Within transition-state theory on optB88-vdW//r²SCAN+rVV10, bis(tert-butylimido)bis(dimethylamido)molybdenum adsorbed on a full inhibitor layer of pyridine (bound by pyridine → C5H4N* + ½ H2; 4.7 per nm²), less one molecule per cell, on clean tungsten (110) surface (slab cell with a surface area of 1.48 nm²) (remark: not checked against measurements; with estimated vibrations) is found to have an Arrhenius activation energy for molecular desorption (250 °C) of 1.13 eV, a log10 of the rate coefficient for molecular desorption in s⁻¹ at 150 °C of 6.2, a log10 of the rate coefficient for molecular desorption in s⁻¹ at 250 °C of 8.8 and a log10 of the rate coefficient for molecular desorption in s⁻¹ at 350 °C of 10.6.
(tert-butyl)phosphine adsorbed on clean p(2×2)-reconstructed Si(100) surface with asymmetric dimers (slab cell with a surface area of 1.18 nm²) was studied in transition-state theory on HSE06-D3(BJ)//r²SCAN+rVV10 (remark: not checked against measurements), where its Arrhenius activation energy for molecular desorption (250 °C) equals 1.87 eV, its log10 of the rate coefficient for molecular desorption in s⁻¹ at 150 °C equals -5.1, its log10 of the rate coefficient for molecular desorption in s⁻¹ at 250 °C equals -0.8, its log10 of the rate coefficient for molecular desorption in s⁻¹ at 350 °C equals 2.1 and its log10 of the rate coefficient for molecular desorption in s⁻¹ at 450 °C equals 4.2.
Within transition-state theory on rev-vdW-DF2//r²SCAN+rVV10, Mo(C6H6)2 adsorbed on a full inhibitor layer of acetylacetone (enol) (bound by Hacac → C5H7O2* + ½ H2; 3.4 per nm²) on clean (100)-oriented TiN surface (slab cell with a surface area of 1.78 nm²) (remark: not checked against measurements; a structure isn't fully relaxed; its electronic state is in doubt; with estimated vibrations) is found to have an Arrhenius activation energy for molecular desorption (250 °C) of 0.40 eV, a log10 of the rate coefficient for molecular desorption in s⁻¹ at 150 °C of 11.6 and a log10 of the rate coefficient for molecular desorption in s⁻¹ at 250 °C of 12.6.
Tetrakis(dimethylamido)hafnium adsorbed on a full inhibitor layer of butanethiol (bound by BuSH + OH* → C4H9S* + H2O; 3.0 per nm²) on hydroxylated m-ZrO$_2$($\bar{1}$11) with 4.5 bridging OH/nm² (slab cell with a surface area of 1.33 nm²) was studied in transition-state theory on HSE06-D3(BJ)//r²SCAN+rVV10 (remark: not checked against measurements; with estimated vibrations), where its Arrhenius activation energy for molecular desorption (250 °C) equals 0.99 eV, its log10 of the rate coefficient for molecular desorption in s⁻¹ at 150 °C equals 7.2, its log10 of the rate coefficient for molecular desorption in s⁻¹ at 250 °C equals 9.5 and its log10 of the rate coefficient for molecular desorption in s⁻¹ at 350 °C equals 11.0.